hybrid DFT (HSE06) run on Ca₅TeSe₄ (#71), at 1.5 GPa finished: computed smallest direct gap = 2.715 eV